Computed values

formula, symmetry, method, energy of mixing from GaBiV2O8 and AlBiV2O8 in the P-1 structure [meV/atom]
triclinic AlGaBi₂V₄O₁₆, P1, r²SCAN, 0.708